Calculated properties

* Rb2CaFe(CN)6 (Fm-3m): r²SCAN magnetic moment per atom 0.0 μ_B/atom
* Hg3SeS3 (P-1): HSE computed minimum vertical gap between the valence and conduction bands 2.22 eV
* GdCu3Fe4O12 (Im-3): r²SCAN+U shear modulus μ 101.8 GPa, modulus of elasticity 263 GPa
* hexagonal Zr₂NiAl₃ (P6₃/mmc, no. 194): r²SCAN magnetic moment per atom 0.3 μ_B/atom
* tetragonal V₄Se₄S₅I₄ (P4/nmm, no. 129): r²SCAN+rVV10 magnetic moment per atom 0.0 μ_B/atom
* monoclinic Te₆BrCl₂ (Cm, no. 8): DD-r²SCANH with spin-orbit coupling computed band gap 1.0 eV
* monoclinic LiMg₂MnO₄ (C2/c, no. 15): GGA-PBE E_form -2.2 eV/atom
* orthorhombic Ag₃Cu₂F₇ (Cmmm, no. 65): r²SCAN magnetic moment per atom 0.0 μ_B/atom